Calculated properties

At the r²SCAN level, Sn on Zr's site in amorphous Zr41Si11N48 (mean over sites) (remark: not checked against measurements; a learned potential made the glass; some hops end in hardly any well; sites were chosen for an easy hop of the host's atom) shows a barrier to hop into a neighbouring Zr vacancy of 1.00 eV.